DFT-r2SCAN predicts that AuNiPdSn [P3m1, No. 156] ((11-20) biaxial strain, ε = +2.4%) has a density of states within about 0.2 eV of the Fermi level of 0.463 states/eV per atom and a mean Fermi velocity of 5.090 10⁵ m/s.